r2SCAN+rVV10 predicts that AlN(0001) with 0.75 ML F (relative to top-layer Al) and 1.0 HF nm⁻² adsorbed (simulation cell with a 1.00 nm² cross-section parallel to the surface) (remark: a rebuilt layer, which a real surface needn't reach; the polar slab has an unscreened field) has a mean Bader charge (added F bonded to 1 Al and 1 H) of -0.82 e, a mean F-Al bond length (added F bonded to 1 Al and 1 H) of 1.800 Å and a mean F-H bond length (added F bonded to 1 Al and 1 H) of 1.096 Å. PBEsol predicts that Ni3Al (space group Pm-3m) (L12 structure, in tension along [111], other stresses relaxed) (remark: past the first instability in PBEsol) has a volume change (at 27.5% tensile strain) of 20.3 % and a volume change (at 30% tensile strain) of 22.3 %. HSE06 gives S on O's site next to a vacancy of O in wurtzite ZnO (space group P63mc) (charge +1, spin 1/2, about Cs symmetry, nucleus: S with 4 Zn at 2.24 to 2.30 Å, part of the defect, 2.24 Å from the atom with the most spin) (remark: this charge is never the stable one) a quadrupole coupling eQVzz/h of ³³S of -5.85 MHz, a field-gradient asymmetry η of 0.10, a net spin on the atom (in its Voronoi cell) of 0.047 electrons, a net s spin on the atom (in its PAW sphere) of 0.004 electrons, a net p spin on the atom (in its PAW sphere) of 0.030 electrons and a net d spin on the atom (in its PAW sphere) of 0.001 electrons. DD-PBE0 on HSE06 geometries gives Zn incorporated on the Ga sublattice complexed with Fe incorporated on the Ga sublattice (Zn_Ga–Fe_Ga) in monoclinic gallium oxide (charge +2, spin 3, on the Ga site with 4 O at a mean 1.84 Å and the Ga site with 6 O at a mean 2.00 Å, about C1 symmetry, nucleus: Zn with 4 O at 1.89 to 2.00 Å, part of the defect, 3.3 Å from the atom with the most spin) (remark: the ground state is unsure) a quadrupole coupling eQVzz/h of ⁶⁷Zn of -23.5 MHz and a net spin on the atom (in its Voronoi cell) of 0.007 electrons. B3LYP-D4/C-PCM gives the second transition state in the aqueous cleavage of the Si-O bond of SiF3-OSi(OH)3 (a cluster model of SiO2) by HF2⁻ (6 further explicit waters, etchant at 1 mol/L, associative path; at this point: Si-F forms and H transfer) a Si-O distance (bond to the leaving group) of 1.672 Å, a magnitude of the imaginary frequency of 106 cm-1, a Si-F distance (forming bond) of 2.676 Å and an angle between the forming bond and the bond to the leaving group of 79 degrees. RPBE on rescaled r2SCAN geometries gives a free-standing 1.19 nm thick (111) film of Ag (space group Fm-3m) (5 atomic layers, with 6.9 F atoms/nm² adsorbed in an ordered layer on the top face, 300 K, current along [10-1]) (remark: not checked against measurements) a ballistic conductance per width of 9.73 G₀/nm, a ballistic conductance per cross-sectional area of 0.621 ×10¹⁵ S/m², a ratio to the bulk's ballistic conductance per area of 0.716, a ratio to the bulk's conductivity (at the same constant relaxation time) of 0.583 and a ratio to the clean film's ballistic conductance (along the same crystal direction) of 0.698. HSE06 gives the O vacancy complexed with Y incorporated on the Zr sublattice (V_O–Y_Zr) in HfZrO₄ (HZO) (space group Pc) (ordered alloy, lowest-energy configuration for each charge state) (remark: not checked against measurements) a lowest principal value of the elastic dipole (positive if it expands the crystal) (charge +1, Fermi level at the valence band top) of 3.1 eV, a middle principal value of the elastic dipole (positive if it expands the crystal) (charge +1, Fermi level at the valence band top) of 6.2 eV and a highest principal value of the elastic dipole (positive if it expands the crystal) (charge +1, Fermi level at the valence band top) of 9.7 eV. r2SCAN gives an interstitial Ag atom (Agᵢ) in cubic Cu₂O (cuprous oxide) (space group Pn-3m) (remark: the spin is unsure; a lower state may be missing; this charge state isn't settled) a local moment on the Ag atom (charge 0, in its PAW sphere) of 0.07 μB. HISS predicts that a Ge dangling bond back-bonded to three Ge atoms near the HfO₂/Ge(001) interface (0.7 Å into the Ge from interface 2, the lower (001) face of Ge against HfO2, total charge 0, reaction: Ge-H + H2O → Ge-OH + H2) (remark: one path at one site in one model; may include a change elsewhere in the stack; not checked against measurements) has an energy of the initial state relative to the neutral passivated site alone and H2O in the gas of -0.32 eV, an energy of the transition state relative to the neutral passivated site alone and H2O in the gas of 1.41 eV and an energy of the final state relative to the neutral passivated site alone and H2O in the gas of -0.33 eV. r2SCAN ΔSCF on r2SCAN+rVV10 geometries predicts that a Si atom (in ClH2Si; bonded to 2 H and Cl, and to Pt of the surface) of the adsorbed product of the step SiH2Cl2 → SiH2Cl* + Cl* on clean (111) surface of platinum (coverage = 0.94/nm2) (remark: not checked against measurements; the program warned about the relaxation's electronic state; the product may have lower forms) has a core-level Si 2p3/2 binding-energy shift (relative to Si bonded to 2 H and 2 Cl in gaseous SiH2Cl2, after adding the adsorbate-free surface's work function) of -2.91 eV, an initial-state part of the Si 2p3/2 shift (relative to Si bonded to 2 H and 2 Cl in gaseous SiH2Cl2, after adding the adsorbate-free surface's work function) of -0.07 eV and a final-state (screening) part of the Si 2p3/2 shift (relative to Si bonded to 2 H and 2 Cl in gaseous SiH2Cl2, after adding the adsorbate-free surface's work function) of -2.84 eV. LAK on r2SCAN geometries predicts that an O atom (bonded to 4 Zn; 3.58 Å from the defect) at interstitial H (charge -1; as H on metal; nearest metals Zn at 1.6 Å, Zn at 1.7 Å, Zn at 2.5 Å, Zn at 3.0 Å and Ga at 3.0 Å) in amorphous gallium zinc oxide with an atomic Ga:Zn ratio of 1:5 (remark: such values missed their lab check; a learned potential made the glass; usually not the lowest form at this charge; includes a lasting rearrangement of the glass) has a quadrupole coupling C_Q of ¹⁷O of 2.78 MHz. PBE0-D3(BJ)/SMD//B3LYP-D4 with no outer waters gives the aqueous conversion of [Mg(C6H6O7)(H2O)3] (octahedral, singlet, ligand bound by 1 alcohol OH and 2 carboxyl O, protonated at carboxyl O and coordinated alcohol O) to [Mg(C6H6O7)(H2O)4] (octahedral, singlet, ligand bound by 1 alcohol OH and 1 carboxyl O, protonated at carboxyl O and coordinated alcohol O) (balanced by liquid water; ligand, in any protonation state: citrate) (remark: not checked against measurements) a standard Gibbs energy change at 25 °C of 29.3 kJ/mol.